First-principles data

At the transition-state theory on r2SCAN-D4//PBE0-D3(BJ) level, the gas-phase reaction TiBr4 + H2O → TiBr3(OH) + HBr (remark: not checked against measurements; the barrier from the reactants' complex may be much higher) shows a log10 of the reaction frequency per molecule (s⁻¹) in 100 Pa of co-reactant at 200 °C of -0.4, a log10 of the reaction frequency per molecule (s⁻¹) in 100 Pa of co-reactant at 300 °C of 0.4 and a log10 of the reaction frequency per molecule (s⁻¹) in 100 Pa of co-reactant at 400 °C of 0.9.

According to r2SCAN, Mo_i in tetragonal TiBaO3 in No. 99 (remark: the perfect host is probably unstable at 0 K) has a Bader charge of the Mo atom in charge state +6 of 2.63 e, a Bader charge of the Mo atom in charge state +5 of 2.40 e, a Bader charge of the Mo atom in charge state +4 of 2.09 e, a Bader charge of the Mo atom in charge state +3 of 1.75 e, a Bader charge of the Mo atom in charge state +2 of 1.46 e and a Bader charge of the Mo atom in charge state +1 of 1.28 e.

According to HSE06 on r2SCAN geometries, an O atom (neighbours Ga at 1.89 Å (which has 3 O), Zn at 1.99 Å (4 O), In at 2.16 Å (6 O), In at 2.39 Å (5 O); 3.27 Å from the defect) at an O vacancy (charge +1; the missing O was bonded to 1 In, 1 Ga and 1 Zn; nearest metals Ga at 1.7 Å, In at 2.2 Å, Zn at 3.0 Å, Zn at 3.4 Å and Zn at 3.8 Å) in a-InGaZnO4 at a low density of 5.24 g/cm³ (remark: a learned potential made the glass; this form is never the stable one in HSE06) has a s-channel spin population in the atom's projector augmented-wave sphere of 0.004 electrons and a p-projected spin density integrated over the atomic PAW sphere of 0.052 electrons.

At the HSE06 level, O-deficient site (V_O) with added H close to the a-Al2O3/a-InGaZnO4 interface (d_int = 2.4 Å (in a-InGaZnO4, from interface #1)) (remark: one site in one model; the passivant doesn't stay bonded at the defect) shows a total spin magnetic moment (q = +3) of 0.00 μB, a shortest bond length of the H atom, to O, charge state +3 of 1.002 angstrom and a net atomic charge on the H atom from IAO population analysis, charge state +3 of 0.39 e.

At the PBE0-D3(BJ)//ωB97X-D3(BJ) level, the gas-phase dissociation ZrCl2(NEtMe) → ZrCl(NEtMe) + Cl (remark: not checked against measurements; a ground state's spin is unsure) shows an energy required to break the bond at T = 0 K of 5.34 eV.

According to transition-state theory on rev-vdW-DF2//r2SCAN+rVV10, the reaction O-H* + Ru(EtCp)2 → O-Ru(EtCp)* + EtCpH (Ru(EtCp)2 = bis(ethylcyclopentadienyl)ruthenium) at a full inhibitor layer of acetylacetone (enol) (bound by Hacac + OH* → C5H7O2* + H2O; 2.8 per nm²), less one molecule per cell, on wurtzite-structure (B4) CoO(0001) with 5.7 bridging OH per nm², standing in for the native oxide of cobalt (lateral cell area 1.40 nm², under 10 Pa of gas) (remark: not checked against measurements; an unconfirmed saddle; its electronic state is in doubt; other bonds change too; this method nearly closes the oxide's gap; with estimated vibrations) has a log10 of the net turnover frequency in s⁻¹ at 150 °C, neglecting competing reactions of -24.9, a log10 of the net turnover frequency in s⁻¹ at 250 °C, neglecting competing reactions of -20.3 and a log10 of the net turnover frequency in s⁻¹ at 350 °C, neglecting competing reactions of -17.2.

According to HSE06, Si on Hf's site in HfZrO4 in Pc (polar orthorhombic phase, Hf and Zr in alternate (001) planes, charge +1, spin 1/2, about C1 symmetry, nucleus: O with 1 Hf at 2.04 Å, 1 Zr at 2.14 Å and 1 O at 2.31 Å, with the most spin) has a p-projected spin magnetization within the atom's PAW sphere of 0.597 electrons.

At the HSE06 + Boltzmann transport with a constant mean free path level, tetragonal Sn4RuLi in No. 140 (r2SCAN-relaxed structure) (remark: the same calculation in r2SCAN missed its lab check; so anisotropic that a polycrystal's value can lie far from the mean) shows an apparent Hall density at T = 295 K based on the magnitude of the average R_H of 0.628 ×10²² cm⁻³ and a Hall-effect mobility at 295 K per nm of carrier mean free path of 4.78 cm2/V·s.